Calculated properties

## reduced-density amorphous InGaZnO<sub>4</sub> (ρ = 5.24 g cm⁻³), In atom (bonded to 4 O; 2.98 Å from the defect) at an O vacancy (charge +2; the missing O was bonded to 1 In and 2 Ga; nearest metals Ga at 1.9 Å, Ga at 2.0 Å, In at 2.6 Å, In at 3.0 Å and Zn at 3.5 Å)
DFT (r2SCAN) results
remark: such values missed their lab check, which had only other elements; a learned potential made the glass
C_Q (e²qQ/h) of ¹¹⁵In: -160 MHz
EFG tensor asymmetry: 0.77

## gas-phase dissociation Ga(allyl)Me⁺ → GaMe⁺ + allyl
ωB97M-V//ωB97X-D3(BJ) results
remark: not checked against measurements
reaction energy for dissociation at 0 K: 2.66 eV